Simulation summary

| crystal | symmetry | case | method | result |
|---|---|---|---|---|
| UTl2RbSe4 | P2/m, monoclinic | - | r2SCAN+rVV10 | nearest neighbours (U–Se) 2.67 Å; nearest neighbours (Tl–Se) 3.12 Å; nearest neighbours (Rb–Se) 3.28 Å |
| W6TaTi | P4/mmm, tetragonal | - | DFT (r2SCAN) | field gradient Vzz (Ti) 0.16 ×10²¹ V/m²; field gradient's asymmetry (Ti) 0.00; quadrupole coupling size (Ti) 0.978 MHz; highest NQR line (Ti) 0.210 MHz; field gradient Vzz (Ta) -1.11 ×10²¹ V/m²; field gradient's asymmetry (Ta) 0.00 |
| C32H34N4O2 | P-1, triclinic | - | r2SCAN+rVV10 | electrons per atom (filled shells, C 2p) 2.8; band centre from the valence band top (filled shells, C 2p) -5.66 eV; electrons per atom (filled shells, H 1s) 0.6; band centre from the valence band top (filled shells, H 1s) -5.96 eV; electrons per atom (filled shells, O 2p) 4.4; band centre from the valence band top (filled shells, O 2p) -3.97 eV |
| InAuBa2 | P4/mmm, tetragonal | - | DFT (r2SCAN) | unscreened plasma energy of free electrons 3.80 eV; least unscreened plasma energy over polarisations 3.70 eV; lowest plasmon 8.86 eV; plasmonic quality −ε1/ε2 at 633 nm 0.79; sunlight absorbed by an opaque piece 39 %; daylight through a 10 nm film 52 % |
| Pd6NiTa | I4/mmm, tetragonal | - | DFT (r2SCAN) | field gradient Vzz (Ta) -4.09 ×10²¹ V/m²; field gradient's asymmetry (Ta) 0.00; quadrupole coupling size (Ta) 313 MHz; highest NQR line (Ta) 67.2 MHz; field gradient Vzz (Ni) -4.79 ×10²¹ V/m²; field gradient's asymmetry (Ni) 0.00 |
| Hf2CrS4 | C2/m, monoclinic | - | DFT (r2SCAN) | quadrupole coupling size (Hf) 617 MHz; highest NQR line (Hf) 132 MHz |
| BiKPo2 | R-3m, rhombohedral | - | hybrid DFT (HSE06) | computed least direct gap 1.02 eV; computed band gap with spin-orbit coupling 0.00 eV |
| IrRuSr2O6 | R-3, rhombohedral | - | DFT (r2SCAN) | magnetisation 0.29 T |
| TaYB4 | P6/mmm, hexagonal | - | DFT (r2SCAN) | electrons per atom (filled shells, Y 4d) 2.2; band centre from the Fermi level (filled shells, Y 4d) -3.31 eV; electrons per atom (filled shells, Ta 5d) 3.8; band centre from the Fermi level (filled shells, Ta 5d) -4.59 eV; electrons per atom (filled shells, B 2p) 2.5; band centre from the Fermi level (filled shells, B 2p) -5.15 eV |
| AgRb3I2 | I4/mmm, tetragonal | - | hybrid DFT (HSE06) | computed band gap 2.19 eV |
| CuAgSO4 | I-4, tetragonal | - | r2SCAN + SOC | valence spin splitting 0.00 meV; conduction spin splitting 0.00 meV |
| SnCuAgF6 | P-31c, trigonal | 119Sn Mössbauer spectrum | DFT (r2SCAN) | isomer shift against CaSnO3 or SnO2 (Sn) -0.08 mm/s; quadrupole splitting (Sn) -0.25 mm/s; field gradient Vzz (Sn) 2.96 ×10²¹ V/m²; field gradient's asymmetry (Sn) 0.00 |
| NiTlS | P2_1/c, monoclinic | - | r2SCAN+rVV10 | plasma frequency 0.55 eV; rms Fermi velocity 2.40 ×10⁵ m/s; resistivity times mean free path 460 ×10⁻¹⁶ Ω m²; lowest plasma frequency 0.44 eV; highest plasma frequency 0.66 eV; resistivity times mean free path along best axis 311 ×10⁻¹⁶ Ω m² |
| MgCo5P8O28 | P-1, triclinic | - | r2SCAN+U shifted to the HSE06 gap | refractive index at long wavelengths 2.76; electronic permittivity 7.64; refractive index at 589 nm 1.80; birefringence at long wavelengths 2.044; birefringence at 589 nm 0.576; onset of direct absorption at 1 per μm 0.39 eV |
| La8Ru2In | C2/m | - | DFT (r2SCAN) | formation energy -0.24 eV per atom |
| C26H34N2O4S4 | P-1 | - | r2SCAN+rVV10 | electron mass (at 16° from b) 0.93 m_e; electron mass (at 17° from the normal to the bc plane) 2.8 m_e |